Formula & Symmetry & Functional & Remark & Result \\
\hline
BaLa$_3$As$_3$S & P-6m2, hexagonal & PET-OMat-S (machine-learned potential) & - & single-crystal elastic constant C11 51.94 GPa; single-crystal elastic constant C12 66.60 GPa; single-crystal elastic constant C13 16.28 GPa; single-crystal elastic constant C33 84.96 GPa; single-crystal elastic constant C44 18.00 GPa \\
Au$_9$InSnSb & P4mm, tetragonal & MACE-MPA-0 (machine-learned potential) & - & single-crystal elastic constant C11 111.8 GPa; single-crystal elastic constant C12 97.45 GPa; single-crystal elastic constant C13 95.82 GPa; single-crystal elastic constant C33 107.2 GPa; single-crystal elastic constant C44 -0.40 GPa \\
CoRu & Pm-3m, cubic & PBE & doubtful: the cell is unstable against strain in DFT & single-crystal elastic constant C11 166.0 GPa; single-crystal elastic constant C12 281.0 GPa; single-crystal elastic constant C44 165.8 GPa \\
KY$_3$S$_3$TeSe & P-6, hexagonal & SevenNet-0 (machine-learned potential) & - & single-crystal elastic constant C11 34.53 GPa; single-crystal elastic constant C12 42.24 GPa; single-crystal elastic constant C13 14.41 GPa; single-crystal elastic constant C33 44.55 GPa; single-crystal elastic constant C44 3.78 GPa \\